First-principles data

Crystal	System	Theory	Remark	²⁷Al isotropic hyperfine coupling constant [MHz]	²⁷Al dipolar hyperfine coupling b (A∥ = a_iso + 2b) [MHz]
wurtzite AlN	nickel on the aluminum site (Ni_Al), charge -1, spin 1, about Cs symmetry, nucleus: Al with 4 N at 1.89 to 1.90 Å, 4.95 Å from the atom with the most spin	r2SCAN on HSE06 geometries	the isotropic part lacks core polarization	1.96	0.36